Simulation summary

## F diffusion along the Σ3 (111)[1-10] symmetric tilt grain boundary in fcc Cu
GGA-PBEsol results
remark: the same calculation in r2SCAN missed its lab check
migration barrier of the pair of substitutional F and a vacancy on Cu sites (along [1-10]): 0.97 eV
migration barrier of the pair of substitutional F and a vacancy on Cu sites (along [11-2]): 0.97 eV
migration barrier of the interstitial F (along [1-10]): 0.25 eV
migration barrier of the interstitial F (along [11-2]): 0.25 eV